[HSE06 on r2SCAN geometries] reduced-density amorphous InGaZnO4 (ρ = 4.75 g cm⁻³), O atom (bonded to 1 In, 1 Ga and 2 Zn at 1.90 to 2.22 Å), no defects, quench #3 (remark: such values missed their lab check; a learned potential made the glass): C_Q(¹⁷O) = 2.06 MHz
[r2SCAN molecular dynamics] SiO2, lattice Si atom given an initial recoil energy, α-quartz structure, bonded to 4 O, 180-atom cell at 0 K, kicked about 3° off the line of one of its bonds, away from that neighbour, 66° from pointing at a bonded neighbour, 68° from the c axis, on a line that passes 1.4 Å from the Si atom 4.7 Å ahead, one trajectory after a recoil of 39.1 eV: final N_vac(O) = 0.00, final N_vac(Si) = 1, number of surviving interstitials, off-site atoms and antisites = 10, number of replacement atoms (excluding antisites) = 0.00, final PKA displacement = 3.8 Å
[DFT-r2SCAN] amorphous Ga2O3, O atom (bonded to 3 Ga; 2.74 Å from the defect) at interstitial H (charge +1; as a hydroxyl; nearest metals Ga at 2.4 Å, Ga at 2.5 Å, Ga at 3.0 Å, Ga at 3.3 Å and Ga at 3.4 Å) (remark: such values missed their lab check; a learned potential made the glass): C_Q(¹⁷O) = 4.02 MHz, quadrupolar asymmetry parameter η_Q = 0.33
[HISS] monoclinic HfO2, N-for-O substitution next to a H interstitial defect, O site with Hf coordination number 3 and average bond distance 2.08 Å, supercell moment 1 μB for charge +3, 0 μB for charge +2, metastable atomic arrangement for charge +2 (remark: one charge is never the lowest (negative U); it has rearranged away from the named sites; the pair isn't bound at some charges; such values missed their lab check): E_rel (q = +3, from the q = +2 geometry) = 1.78 eV, HR factor, q = +3, starting at the q = +2 geometry = 66, effective phonon frequency ħΩ for charge state +3 in the +3/+2 configuration coordinate diagram = 24 meV, E_rel (q = +2, from the q = +3 geometry) = 1.36 eV, HR factor, q = +2, starting at the q = +3 geometry = 48, effective phonon frequency ħΩ for charge state +2 in the +3/+2 configuration coordinate diagram = 24 meV
[DFT-PBEsol] NbRh (P4/mmm), r2SCAN-optimized geometry (remark: the lattice has imaginary phonons at 295 K in one or more functionals): ballistic conductance per unit area across the (001) plane = 1.18 ×10¹⁵ S/m², ballistic conductance per unit area across the (100) plane = 1.20 ×10¹⁵ S/m², ballistic conductance per unit area across the (110) plane = 1.29 ×10¹⁵ S/m², ballistic conductance per unit area across the (101) plane = 1.32 ×10¹⁵ S/m², ballistic conductance per unit area across the (111) plane = 1.34 ×10¹⁵ S/m²
[DFT-r2SCAN] N vacancy near the interface of SiO2 on Si3N4, distance to interface 2 = 2.4 Å, in a-Si3N4, Si coordination number 3 (remark: one site in one model; the same calculation in HSE06 missed its lab check): effective U for charge state 0 = 0.50 eV
[DFT-r2SCAN] glassy In2O3, O atom (bonded to 5 In; to 4 In without the defect; 2.83 Å from the defect) at an O vacancy (charge +2; the missing O was bonded to 4 In; nearest metals In at 2.1 Å, In at 2.2 Å, In at 2.3 Å, In at 2.7 Å and In at 3.5 Å) (remark: not checked against measurements; a learned potential made the glass; the structure isn't a minimum in HSE06; includes a lasting rearrangement of the glass; without the cell's charged background, about 0.2 eV higher per unit of positive charge; with the core hole its sign may differ): O 1s binding energy shift without final-state effects, relative to the O average in the defect-free film = 0.60 eV, initial-state O 1s core-level shift (CLS) from the same atom's binding energy in the pristine structure = 0.11 eV
[DFT-r2SCAN] L12 ZrRh3 (Pm-3m) (remark: not checked against measurements): fraction of the total Fermi surface area in closed hole pockets = 79 %, S_e,closed/S_FS (area ratio, closed electron pockets to total Fermi surface) = 21 %